Simulation summary

compound & space group & method & result \\
\hline
FrY2CuS4 & Cmcm & DFT (r2SCAN) & mean Fr Bader volume 35.8 Å^3; mean Y Bader volume 15.0 Å^3; mean Cu Bader volume 13.5 Å^3; mean S Bader volume 29.7 Å^3 \\
HfVO4 & C2/m & r²SCAN+U & mean Hf Bader volume 10.4 Å^3; mean V Bader volume 7.3 Å^3; mean O Bader volume 14.7 Å^3 \\
SnCu$_2$La$_5$ & I4/mcm, tetragonal & DFT (r2SCAN) & mean La Bader volume 28.2 Å^3; mean Cu Bader volume 26.9 Å^3; mean Sn Bader volume 41.9 Å^3 \\
Cs$_2$O$_2$ & Immm, orthorhombic & r²SCAN+rVV10 & mean Cs Bader volume 34.6 Å^3; mean O Bader volume 15.5 Å^3 \\